Calculated properties

| compound | symmetry | system | theory | remark | E_form [eV] |
|---|---|---|---|---|---|
| monoclinic gallium aluminum nitride GaAl5N6 | Cm | neutral Ga interstitial, 36-atom cell, from the pure elements | SevenNet-0 (machine-learned potential) | - | 7.39 |
| rhombohedral ordered CdIn1.5Ga0.5O4 | R-3m | neutral In interstitial, 28-atom cell, from the pure elements | PBEsol | - | 2.93 |
| Mg14AlBi | P-6m2 | neutral Mg vacancy (next to 1 Al, 1 Bi and 10 Mg), 32-atom cell, from the pure elements | PBE | doubtful | 0.67 |
| In2GeSiO7 | Cm | neutral In interstitial, 33-atom cell, from the pure elements | LDA | doubtful: it includes the strain energy of another functional's geometry | 2.94 |
| trigonal tantalum tungsten molybdenum phosphide TaWMoP3 | P3m1 | neutral W vacancy, 24-atom cell, from the pure elements | SCAN | doubtful: it includes the strain energy of another functional's geometry | 1.82 |
| trigonal scandium copper aluminum oxide ScCu2AlO4 | P-3m1 | neutral O vacancy (next to 3 Al and 1 Cu), 32-atom cell, from the pure elements | MACE-MPA-0 (machine-learned potential) | - | 5.51 |
| monoclinic Al4BAs5 | Cm | neutral As vacancy (site 3 of 5), 30-atom cell, from the pure elements | PBE | doubtful | 3.42 |
| ZnGeP2 | P-4m2 | neutral Zn-on-Ge antisite, 32-atom cell, from the pure elements | PET-OMat-S (machine-learned potential) | - | 0.61 |
| monoclinic LiGeTaO5 | C2/c | neutral antisite Ta on the Ge sublattice, 32-atom cell, from the pure elements | PBEsol | doubtful | -1.32 |
| CuCa2O2Br2 | - | neutral Br vacancy in a sheet, 28-atom cell, from the pure elements | PBE | doubtful: it includes the strain energy of another functional's geometry | 2.32 |
| monoclinic yttrium niobium oxide YNbO4 | P2/c | neutral O vacancy (4-fold site), 24-atom cell, from the pure elements | SCAN | doubtful: it includes the strain energy of another functional's geometry | 6.19 |
| orthorhombic titanium ruthenium niobium oxide TiRu2NbO8 | Cmmm | neutral H at an interstitial site, 24-atom cell, from the pure elements | PBEsol | doubtful | -0.34 |
| hexagonal Li-Hg compound LiHg3 | P6_3/mmc | neutral Hg vacancy, 24-atom cell, Hg-rich | PBEsol | - | 0.55 |
| rhombohedral ordered LiMg0.5Zn0.5Ag2 | R-3m | neutral antisite Li on the Mg sublattice, 32-atom cell, from the pure elements | r2SCAN | doubtful: it includes the strain energy of another functional's geometry | 0.16 |
| alpha-Ga2O3 | - | neutral H at an interstitial site, 40-atom cell, Ga-rich | PBE | - | 1.96 |
| monoclinic ordered Ga0.8Al0.2P0.2As0.8 | Cm | neutral antisite P on the As sublattice (site 4 of 4), 30-atom cell, from the pure elements | PBEsol+D3(BJ) | doubtful: it includes the strain energy of another functional's geometry | -0.12 |
| zinc-blende BSb | - | neutral Cu at an interstitial site, 32-atom cell, B-rich | PBE+D3(BJ) | doubtful: it includes the strain energy of another functional's geometry | 3.06 |
| TaW6Mo | P2/m | neutral Ta vacancy, 32-atom cell, from the pure elements | PBE | doubtful: it includes the strain energy of another functional's geometry | 3.63 |
| tetragonal strontium copper germanide SrCu2Ge2 | I4/mmm | neutral Ge vacancy, 25-atom cell, from the pure elements | PBE | doubtful: it includes the strain energy of another functional's geometry | 1.80 |
| orthorhombic cesium silver iodide CsAg2I3 | Cmcm | neutral Cs interstitial, 24-atom cell, from the pure elements | PBE | doubtful: it includes the strain energy of another functional's geometry | 0.41 |
| Sn4Ge2HfSiO16 | Fmmm | neutral Si-on-Sn antisite (site 2 of 2), 24-atom cell, from the pure elements | PBE | doubtful | -2.31 |
| orthorhombic Li3BS3 | Pnma | neutral S vacancy (site 1 of 2), 28-atom cell, from the pure elements | PBEsol | - | 3.88 |
| trigonal magnesium cadmium zinc oxide MgCdZn4O6 | P3m1 | neutral Zn vacancy (site 3 of 4), 36-atom cell, from the pure elements | PET-OMat-S (machine-learned potential) | - | 5.35 |
| face-centered cubic Pt | - | neutral Pt interstitial, 27-atom cell, from the pure elements | GFN1-xTB (tight binding) | - | 3.47 |
| trigonal niobium rhenium silicide NbReSi | P31m | neutral Si vacancy (9-fold site), 27-atom cell, from the pure elements | PET-OMat-S (machine-learned potential) | - | 2.51 |
| TiTaAl6 | P4/mmm | neutral Ta vacancy, 32-atom cell, from the pure elements | PBEsol | - | 1.74 |
| wurtzite InN | P63mc | neutral N vacancy, 36-atom cell, In-rich | PBEsol | - | 1.50 |
| tetragonal NbHfCN | P4/mmm | neutral Nb vacancy, 32-atom cell, from the pure elements | PBE | - | 3.53 |
| InAlO3 | Cm | neutral In-on-Al antisite (6-fold site), 30-atom cell, from the pure elements | PBEsol | - | 3.68 |
| LaCuOTe | P4/nmm | neutral O vacancy, 32-atom cell, from the pure elements | SevenNet-0 (machine-learned potential) | - | 5.46 |
| rhombohedral chromium gallium oxide CrGaO3 | R32 | neutral antisite Ga on the Cr sublattice, 40-atom cell, from the pure elements | PBEsol | - | 0.07 |
| hexagonal iron nitride Fe3N | P6_322 | neutral O at an interstitial site, 24-atom cell, Fe-rich | TPSS | doubtful: it includes the strain energy of another functional's geometry | 0.09 |